Simulation summary

Ti2MnFePt2Ga2 (P-4m2, no. 115) / r2SCAN meta-GGA / interband part of Im ε(ω) at a photon energy of 0.5 eV 42 / interband part of Im ε(ω) at a photon energy of 0.75 eV 39 / interband part of Im ε(ω) at a photon energy of 1 eV 28 / interband part of Im ε(ω) at a photon energy of 1.25 eV 28 / interband part of Im ε(ω) at a photon energy of 1.5 eV 23 / interband part of Im ε(ω) at a photon energy of 2 eV 20
Ag3Au4Al2 (C2/m, no. 12) / r2SCAN meta-GGA / interband part of Im ε(ω) at a photon energy of 3 eV 7.6 / interband part of Im ε(ω) at a photon energy of 5 eV 4.2
HfCoZnAl (F-43m, no. 216) / r2SCAN meta-GGA / interband part of Im ε(ω) at a photon energy of 3 eV 19 / interband part of Im ε(ω) at a photon energy of 5 eV 12
La5SnBi4 (I4/m, no. 87) / r2SCAN+rVV10 / interband part of Im ε(ω) at a photon energy of 0.5 eV 21 / interband part of Im ε(ω) at a photon energy of 0.75 eV 15 / interband part of Im ε(ω) at a photon energy of 1 eV 14 / interband part of Im ε(ω) at a photon energy of 1.25 eV 11 / interband part of Im ε(ω) at a photon energy of 1.5 eV 9.4 / interband part of Im ε(ω) at a photon energy of 2 eV 8.8